Simulation summary

At the HSE level, a neutral Rh vacancy defect (Vac_{Rh}) (site 2 of 3) in Sr3Rh8B6 in Fmmm (34-atom simulation cell) shows an average DOS within approximately ±0.4 eV of the Fermi level of 0.194 states/eV per atom. According to r2SCAN+SOC, a neutral La vacancy defect (Vac_{La}) in LaPt4Zn in F-43m (24-atom simulation cell) has an average DOS within approximately ±0.4 eV of the Fermi level of 0.611 states/eV per atom. At the HSE level, a neutral Au vacancy defect (Vac_{Au}) in Heusler ZrAu2In (32-atom simulation cell) shows an average DOS within approximately ±0.4 eV of the Fermi level of 0.267 states/eV per atom. At the HSE level, Co substituting for Ni (site 2 of 2) in Ni2AgCuIn8 in P422 (1 in 4) shows an average DOS within approximately ±0.4 eV of the Fermi level of 0.368 states/eV per atom. According to TM, P-site As (As_{P}) (next to 4 Nb, 4 P and 1 Ta) in TaNbSi2P2 in P4mm (1-in-16 replacement) has an average DOS within approximately ±0.4 eV of the Fermi level of 0.237 states/eV per atom. At the HISS level, Ga-site In (In_{Ga}) (site 1 of 3) in FeGa in R-3m (1-in-13 replacement) shows an average DOS within approximately ±0.4 eV of the Fermi level of 0.185 states/eV per atom, a DOS spin polarization near EF of -24.58 %, a total spin magnetic moment of the cell of 31.77 μB and a highest spin magnetic moment among all atomic sites of 2.870 μB. At the EV93 level, a neutral Mg vacancy defect (Vac_{Mg}) in BaMgPt2Zn in I-4m2 (25-atom simulation cell) shows an average DOS within approximately ±0.4 eV of the Fermi level of 0.333 states/eV per atom. At the GGA-PBEsol level, a neutral Zr vacancy defect (Vac_{Zr}) (site 1 of 4) in Zr8Ga4CN3 in P-3m1 (48-atom simulation cell) shows an average DOS within approximately ±0.4 eV of the Fermi level of 0.375 states/eV per atom. At the BEEF-vdW level, rhombohedral LaCuO3 shows an average DOS within approximately ±0.4 eV of the Fermi level of 0.269 states/eV per atom. At the HISS level, In-site W (W_{In}) (site 1 of 2) in InSb-IV in Cmcm (1-in-12 replacement) (remark: doubtful: the cells may differ in a second way, such as a distortion that only some of them made, so their differences needn't come from the stated change) shows an average DOS within approximately ±0.4 eV of the Fermi level of 0.341 states/eV per atom. At the GGA-PBEsol level, N-site S (S_{N}) in Nb8N in P4_2/mnm (1-in-4 replacement) shows an average DOS within approximately ±0.4 eV of the Fermi level of 0.841 states/eV per atom. At the HSE level, Ir3Al4 in R-3m shows an average DOS within approximately ±0.4 eV of the Fermi level of 0.338 states/eV per atom.